## CoGeO3 (C2/c), (001) surface, 9.9 Å film
PBEsol results
surface formation energy: 1.11 J m-2

## WRu2 (I41/amd), (001) surface, 5.9 Å film
WC results
density of states N(E) averaged over approximately E_F ± 0.2 eV: 1.188 states/eV per atom

## Ga4AlSb5 (F222), Ge substituting for Sb (site 3 of 3), 1 in 15
HSE06 results
density of states N(E) averaged over approximately E_F ± 0.4 eV: 0.343 states/eV per atom

## MgPSe3, Bi substituting for Se in a sheet, 1 in 24
r2SCAN results
theoretical largest gap near E_F: 0.910 eV
theoretical energy separation between the highest filled and lowest empty states: 0.910 eV

## Pt4AuSn (P21/m, No. 11)
SevenNet-l3i5 (machine-learned potential) results
formation energy per atom: -0.20 eV per atom

## Zn2In3, (100)-cut slab, about 11 Å thick, with gallium in place of the outermost indium
PBEsol results
remark: doubtful
density of states N(E) averaged over approximately E_F ± 0.2 eV: 0.469 states/eV per atom

## half-Heusler TmNiSb, (1 1 0) slab, 4.4 Å thin film
r2SCAN results
remark: doubtful: the cell isn't fully relaxed
work function Φ: 3.27 eV

## In2Al4As3Sb3 (Cm)
HISS results
K_0: 64 GPa